DFT results

Q: What does r2SCAN+rVV10 give for Rb2PaNpTe4 (P2/m)?
A: The formation energy from the elements is -1.28 eV/atom.

Task: estimate the r2SCAN result for AlRh₂Sr₂ (C2/c).
Answer: formation energy from the elements -0.54 eV/atom

Task: estimate the r2SCAN result for PtCo₂Hf₂ (P4/mbm).
Answer: formation energy from the elements -0.55 eV/atom

Task: estimate the r2SCAN result for Ag₂PuLiSb₂ (P3̄m1).
Answer: formation energy from the elements -0.55 eV/atom

Task: estimate the r2SCAN result for Ti₂Ga₂La₈O₁₉ (Pm).
Answer: formation energy from the elements -3.40 eV/atom

Task: estimate the r2SCAN result for Al₄ZrLa (F4̄3m).
Answer: formation energy from the elements -0.46 eV/atom

Q: What does r2SCAN give for Ir₂KF₁₁ (I4/mcm)?
A: The formation energy from the elements is -1.90 eV/atom.

Task: estimate the r2SCAN result for Ni₄TiZr₂As₄ (Pm).
Answer: formation energy from the elements -0.81 eV/atom

Q: What does r2SCAN give for CuNi₁₄Nb (P4/mmm)?
A: The formation energy from the elements is -0.01 eV/atom.

Q: What does r2SCAN give for ZnPd₅Sc₃ (P6₃/mcm)?
A: The formation energy from the elements is -0.83 eV/atom.

Q: What does r2SCAN give for TaAl (Cmmm)?
A: The formation energy from the elements is -0.28 eV/atom.
Experimentally, TaAl (phase not stated) has a formation enthalpy of -19.2 kcal/mol, or -0.416 eV/atom (298 K).

Q: What does r2SCAN give for V₂CrTl₂Se₆ (C2/m)?
A: The formation energy from the elements is -0.78 eV/atom.

Task: estimate the r2SCAN result for Ga₂Pt₂Ba (P4/nmm).
Answer: formation energy from the elements -0.87 eV/atom

Q: What does r2SCAN give for AlCuTi (Amm2)?
A: The formation energy from the elements is -0.37 eV/atom.

Q: What does r2SCAN+rVV10 give for Sn3Se2S (Immm)?
A: The formation energy from the elements is -0.43 eV/atom.

Task: estimate the r2SCAN result for PdAuZnIn (F-43m).
Answer: formation energy from the elements -0.35 eV/atom